First-principles data

ωB97M(2)//PBE0-D3(BJ) run on gas-phase reaction Hf(OSiMe3)4 → Hf(OSiMe3)3 + OSiMe3 (remark: not checked against measurements) finished: bond dissociation enthalpy at 298 K = 585.2 kJ/mol
PBE0-D3(BJ) run on the gas-phase reaction Si(tBu)4 → Si(tBu)3 + tBu finished: bond dissociation enthalpy at 298 K = 265.4 kJ/mol, reaction entropy at 298 K and 1 bar = 257 J/(mol K)